DFT results

| Crystal | Symmetry | Case | measured | Functional | Result |
|---|---|---|---|---|---|
| chalcopyrite AgInSe2 | I-42d | - | formation enthalpy -241.8 kJ/mol | HSE06 | formation energy from the elements -0.56 eV per atom |
| orthorhombic HgZnSeTe | Pmn2$_{1}$ | -1% [100] uniaxial strain | - | PET-OMAD-S (machine-learned potential) | energy relative to the unstrained structure 0.395 meV/atom; uniaxial stress (tension positive) -0.453 GPa |
| Sr2Au2CoO2Se2 | I4/mmm | - | - | PBEsol+DMFT | largest persistent d-electron local moment in the paramagnet 2.844 μ_B; max. instantaneous d moment 2.890 μ_B |
| Pd2Cu13 | P-1 | +1.5% biaxial strain in the (001) plane | - | r2SCAN | maximum first-shell bond length around copper 2.760 Å; lattice strain perpendicular to the (001) planes -1.813 % |
| rhombohedral Mg$_{2}$Pb$_{5}$S$_{5}$Se$_{2}$ | R3m | - | - | HISS | calculated direct band gap 1.233 eV |
| tetragonal LuScCu$_{2}$O$_{2}$Se$_{2}$ | P4mm | -3% [110] uniaxial strain | - | mBJ | absorption edge at α = 10 μm⁻¹ 2.478 eV; reflectance at 589 nm 25.96 %; n at 589 nm 3.078; extinction coefficient κ (λ = 589 nm) 0.004; n at 193 nm 2.588; extinction coefficient κ (λ = 193 nm) 1.820 |
| rhombohedral cobalt dioxide | R-3m | - | - | HSE06+D3(BJ) | largest atomic spin magnetic moment 1.146 μ_B |
| RuCuAl | Imma | - | - | r2SCAN | density of states N(E) averaged over approximately E$_{F}$ ± 0.2 eV 0.555 states/eV per atom; electron spin polarization in an energy window around E$_{F}$ -28.13 %; largest atomic spin magnetic moment 0.889 μ_B |